Calculated properties

Q: What does r2SCAN+rVV10 give for SnZn2Se4 in I-4, tetragonal?
A: The calculated band gap is 1.25 eV.

Q: What does r2SCAN meta-GGA give for BiSn2K2As in Pca21, orthorhombic?
A: The calculated band gap is 0.35 eV.

Task: estimate the r2SCAN meta-GGA result for PaIr2P2 in P-3m1.
Answer: calculated band gap 0.00 eV

Task: estimate the HSE06 hybrid DFT result for Hg2AsBr in Pmma, orthorhombic.
Answer: calculated band gap 1.16 eV

Task: estimate the HSE06 hybrid DFT result for CsTaB2O6 in R-3m, rhombohedral.
Answer: calculated band gap 4.57 eV

Q: What does HSE06 hybrid DFT give for NaTaSi2O7·3H2O in P1, triclinic?
A: The calculated band gap is 6.04 eV.

Task: estimate the HSE06 hybrid DFT result for CuLa2LiO4 in P4/mmm, tetragonal.
Answer: calculated band gap 2.25 eV

Task: estimate the HSE06 hybrid DFT result for Br5Cl in C2.
Answer: calculated band gap 2.10 eV

Q: What does r2SCAN+rVV10 give for beryllium metaphosphate in I41/a, tetragonal?
A: The calculated band gap is 6.72 eV.

Q: What does HSE06 with spin-orbit coupling give for antifluorite rubidium oxide?
A: The calculated band gap is 2.67 eV.

Task: estimate the HSE06 hybrid DFT result for V2PbCl6 in R3, rhombohedral.
Answer: calculated band gap 3.21 eV

Task: estimate the HSE06 with spin-orbit coupling result for BiAg2NaO4 in P2/c, monoclinic.
Answer: calculated band gap 0.94 eV